DFT results

Compound  Space group  Method  Remark  Energy of mixing from CaMgAu2 and CaMgAg2 in the R-3m structure [meV/atom]
CaMgAgAu  Cm, No. 8  LDA  doubtful: it includes the strain energy of another functional's geometry  -14.40